DFT results

Calculations on N_O (next to 1 Si) in SnGeSi2O8 (P-4) (1 in every 16 substituted) with DFT (r2SCAN) (remark: doubtful) yield a calculated max. energy gap near EF of 1.990 eV.